DFT results

Y5AuCu4 in P4/mmm, (110) surface, 9.8 Å film by DFT-PBEsol → density of states within about 0.2 eV of the Fermi level 0.852 states/eV per atom
hexagonal C7Mo5W2 in #187 by DFT-PBEsol → bulk modulus 384 GPa
hexagonal AlLa3MnS7 in #173 by PET-OMat-S (machine-learned potential) (remark: not the ground state) → formation energy -1.74 eV/atom
hexagonal AsGaHf4N2 in #187 by DFT-HSE06 → density of states within about 0.2 eV of the Fermi level 0.272 states/eV per atom
monoclinic AlGa3N3P in #6, neutral point defect V_Ga (site 1 of 3), 32-atom cell, from the pure elements by r2SCAN+rVV10 → formation energy 4.17 eV
zinc aluminate spinel, point defect Pd_Al, 1 in 8 by DFT (LDA) → calculated gap between filled and empty levels 0.045 eV
Hf2Pt2Se3Te5 in Cm by MS-PBEl → density of states within about 0.4 eV of the Fermi level 0.203 states/eV per atom
monoclinic C8Si5Ti3 in #6, point defect B_Si (site 4 of 5), 1 in 10 by MS1 → net spin moment of the cell 0.999 μB, largest spin moment on one atom 0.316 μB
CaNi3 in R-3m by DFT-r2SCAN → formation energy -0.12 eV/atom
triclinic Cu13Pt2 in #2, (100) surface, 10.6 Å film by DFT-PBEsol → density of states within about 0.2 eV of the Fermi level 0.367 states/eV per atom
orthorhombic InLaZn2 in #51, (001) surface, 7.7 Å film by DFT-r2SCAN → work function 3.50 eV
orthorhombic NiRu4 in #71 by DFT (LDA) (remark: doubtful: it includes the strain energy of another functional's geometry) → formation energy 0.13 eV/atom
orthorhombic Cs3K2RbS6 in #44 by optB88-vdW → calculated band gap 1.64 eV
cubic Al4CaMg in #216, neutral point defect Mg_Al, 48-atom cell, from the pure elements by PET-MAD-S 1.6 (machine-learned potential) → formation energy 0.35 eV
tetragonal N2YZr in #123, neutral point defect V_Y, 32-atom cell, from the pure elements by PET-MAD-S 1.6 (machine-learned potential) → formation energy 4.48 eV
hexagonal Al3LaNi2 in #191 by TM → density of states within about 0.4 eV of the Fermi level 0.654 states/eV per atom
monoclinic B3Fe4 in #15, (001) surface, 7.4 Å film by DFT-r2SCAN → calculated band gap 0.00 eV
cubic AlFeMnMo in #216 by DFT-r2SCAN → volume 12.3 Å³/atom
monoclinic Ag3Au8 in #12, (100) surface, 8.8 Å film by HISS (remark: doubtful: it includes the strain energy of another functional's geometry) → surface energy 1.08 J/m2
AgBrCl, neutral Ag vacancy in a sheet, 36-atom cell by BEEF-vdW (remark: doubtful) → work function 6.63 eV
hexagonal CuLa3S7Si in #173, point defect Bi_Si, 1 in 4 by vdW-DF-cx (remark: doubtful: it includes the strain energy of another functional's geometry) → substitution energy 3.24 eV
Zn2SiO4 in I-42d, Br substituting for O, 1 in 16 by DFT (LDA) (remark: doubtful: it includes the strain energy of another functional's geometry) → substitution energy 5.28 eV
rhombohedral N5NbZr4 in #166, neutral point defect V_Zr (site 2 of 2), 30-atom cell by WC → density of states within about 0.4 eV of the Fermi level 0.319 states/eV per atom
monoclinic PbSSnTe in #11 by DFT-PBEsol (remark: without LO-TO splitting) → highest zone-center phonon frequency 163 cm-1